Nb5W2 (space group No. 139), (100) face, slab thickness = 4.8 Å
functional: HISS
calculated band gap: 0.0 eV

Ta6Ru5Rh (space group No. 12), (100) face, slab thickness = 6.2 Å
functional: HSE06
calculated band gap: 0.0 eV

LaRh3In4 (space group No. 229)
functional: HISS
calculated band gap: 0.0 eV

ordered In0.25Al0.75Te0.5S0.5 (space group No. 8)
functional: r2SCAN+D3(BJ)
calculated band gap: 0.3 eV

TiMo2 (space group P-3m1), (0001) surface, 8.3 Å film
functional: HSE03
calculated band gap: 0.0 eV

Ba3In2Bi4 (space group No. 12), (010) face, slab thickness = 9.8 Å
functional: r²SCAN
calculated band gap: 0.0 eV

Hf2CuGe, (010) surface slab, thickness ≈ 8 Å, indices referred to the ordered cell, Zn substituted for the outermost Cu
functional: HSE06
calculated band gap: 0.0 eV

HfPd2Au (space group No. 123), (110) face, slab thickness = 9.7 Å
functional: HSE06
calculated band gap: 0.0 eV

Ba2ZnBiSb (space group No. 36)
functional: HSEsol
calculated band gap: 0.4 eV

Na3Sr3AsPSb (space group No. 174)
functional: HSE06
calculated band gap: 1.5 eV

ordered Cd0.25Hg0.75Te (space group No. 160), (11-20) face, slab thickness = 11.5 Å
functional: LDA
calculated band gap: 0.8 eV

LiHTe (space group No. 26), (110) face, slab thickness = 7.4 Å
functional: HSE06
calculated band gap: 3.7 eV

Rb2LaOsO6 (space group Fm-3m)
functional: HSE12s
calculated band gap: 0.0 eV

HfTe2 (space group R-3m), sheet, 3 layers
functional: HSE06+D3(BJ)
calculated band gap: 0.0 eV

KScO2 (space group No. 194), (11-20) face, slab thickness = 8.0 Å
functional: HSE12
calculated band gap: 3.7 eV

InSnBi (space group F-43m), (110) surface, 7.8 Å film
functional: PBEsol
calculated band gap: 0.0 eV

Mg4ScSe5 (space group No. 139), (100) face, slab thickness = 7.7 Å
functional: SOGGA
calculated band gap: 0.0 eV

ordered Zr0.5Ti0.5SeTe (space group No. 6)
functional: vdW-DF2
calculated band gap: 0.0 eV

W3MoS4Te4 (space group Cm), sheet, 1 layer
functional: HSE06
calculated band gap: 1.8 eV

Cu3Au-type TiIr3, (111) face, slab thickness = 8.9 Å
functional: HSE06
calculated band gap: 0.0 eV

Bi2Sb4Se4Te5 (space group No. 8)
functional: HISS
calculated band gap: 0.4 eV

Ti4CoGe3 (space group No. 140)
functional: PBEsol
calculated band gap: 0.0 eV

TiIrCoAl (space group P4mm), (110) surface, 10.6 Å film
functional: r²SCAN
calculated band gap: 0.0 eV

VO (space group P4/nmm), (100) surface, 7.0 Å film
functional: HSE06
calculated band gap: 0.0 eV

Ag3Cu (space group No. 123), (110) face, slab thickness = 4.0 Å
functional: HSE03
calculated band gap: 0.0 eV

hexagonal K3Bi (space group No. 194), (0001) face, slab thickness = 5.4 Å
functional: HSE06
calculated band gap: 0.7 eV

ordered Sn0.25Ge0.75Se0.75Te0.25 (space group No. 8), (010) face, slab thickness = 8.1 Å
functional: HSE06
calculated band gap: 1.3 eV

NiV2Se6 (space group No. 12), two-dimensional crystal, 2 ML
functional: HSE06+D3(BJ)
calculated band gap: 0.0 eV

NbMoO4 (space group No. 119), (100) face, slab thickness = 6.0 Å
functional: rMS-RPBEl
calculated band gap: 0.0 eV

MgCd2Se3 (space group No. 12), (100) face, slab thickness = 11.8 Å
functional: PBEsol
calculated band gap: 0.5 eV

ordered Cs0.5Rb0.5HBr2 (space group No. 97)
functional: r2SCAN50
calculated band gap: 8.2 eV

Ag7Cu2 (space group No. 2)
functional: HISS
calculated band gap: 0.0 eV